Computed values

h-boron nitride, C_B-C_N pair, at the measured lattice, charge +1, spin 1/2, about C2v symmetry, nucleus: N with 3 B at 1.43 to 1.46 Å, 2.57 Å from the atom with the most spin, mean of 2 alike / HSE06 / isotropic ¹⁴N hyperfine coupling a: 0.86 MHz / axial ¹⁴N hyperfine coupling b (A∥ = a + 2b): 1.45 MHz / quadrupole coupling eQVzz/h of ¹⁴N: -0.20 MHz / field-gradient asymmetry η: 0.71 / net spin on the atom (in its Voronoi cell): 0.027 electrons / net s spin on the atom (in its PAW sphere): 0.001 electrons